First-principles data

compound; symmetry; theory; lowest zone-center optical phonon frequency (negative if imaginary) [1/cm]
hexagonal tantalum niobium nitride (TaNb3N4); P-6m2; PET-OMAD-S (machine-learned potential); 108.8
tetragonal hafnium tin sulfide (HfSnS4); I41/a; PET-OMat-S (machine-learned potential); 62.68
tetragonal lead tin selenide (Pb4SnSe5); I4/mmm; PET-OMAD-S (machine-learned potential); -34.21
Zn3S2Se; I-4m2; MACE-MPA-0 (machine-learned potential); 71.72